DFT results

Al2O3 (space group R-3c), corundum-type structure, in biaxial tension in (11-20), equal strains in the plane, free along its normal
functional: GGA-PBEsol
remark: not checked against measurements; in r2SCAN an instability sets in before the peak
first-peak true stress of the perfect crystal in biaxial tension: 31.7 GPa
in-plane equibiaxial strain ΔL/L_0 at the stress peak: 12 %

Rh (rhodium metal) (space group Fm-3m), biaxial tension, ε_xx = ε_yy, σ_zz = 0, z ⊥ (111)
functional: r2SCAN meta-GGA
remark: not checked against measurements; run without spin, though a magnetic state lies lower at the highest stress; in r2SCAN an instability sets in before the peak
first-peak true stress of the perfect crystal in biaxial tension: 33.5 GPa
in-plane equibiaxial strain ΔL/L_0 at the stress peak: 14 %
ratio of theoretical strength to biaxial modulus (σ_th/M): 0.055